Simulation summary

HfZrNiP (P2₁/m) | Ziman's formula (on r²SCAN's electron-phonon coupling, with PBEsol's spin-orbit correction) | temperature coefficient of the phonon-limited resistivity at 300 K (r2SCAN, with any spin-orbit correction): 0.372 % per K
NiIrP (F-43m) | Ziman's formula (on r²SCAN's electron-phonon coupling, with PBEsol's spin-orbit correction) | temperature coefficient of the phonon-limited resistivity at 300 K (r2SCAN, with any spin-orbit correction): 0.378 % per K